Within HSE06 + spin-orbit coupling, InGaAsP (R3m) is found to have a undoped Seebeck coefficient (a, 300 K) of -425 μV/K, a undoped Seebeck coefficient (a, 600 K) of -269 μV/K, a undoped Seebeck coefficient (a, 900 K) of -192 μV/K, a undoped Seebeck coefficient (c, 300 K) of -937 μV/K, a undoped Seebeck coefficient (c, 600 K) of -478 μV/K and a undoped Seebeck coefficient (c, 900 K) of -315 μV/K.
Ag₂MgSnTe₄ (No. 82) was studied in HSE06 + spin-orbit coupling, where its undoped Seebeck coefficient (600 K) equals -344 μV/K and its undoped Seebeck coefficient (900 K) equals -168 μV/K.